Calculated properties

| compound | case | functional | result |
|---|---|---|---|
| gaseous MoH2F3 | name: trifluorodihydridomolybdenum | ωB97M-V//ωB97X-D3(BJ) | Mo 4d contribution to the hole orbital after ionisation without geometry relaxation 76 %; F 2p contribution to the hole orbital after ionisation without geometry relaxation 20 %; proportion of the orbital vacated on vertical ionisation lying outside the occupied shells of the free atoms 4 %; root-mean-square orbital radius r_rms of the electron removed by vertical ionization 1.2 Å |
| gaseous MoCl3(OMe) | name: trichloro(methoxo)molybdenum | ωB97M-V//ωB97X-D3(BJ) | Mo 4d contribution to the hole orbital after ionisation without geometry relaxation 60 %; Cl 3p contribution to the hole orbital after ionisation without geometry relaxation 31 %; O 2p contribution to the hole orbital after ionisation without geometry relaxation 5 %; root-mean-square orbital radius r_rms of the electron removed by vertical ionization 1.7 Å |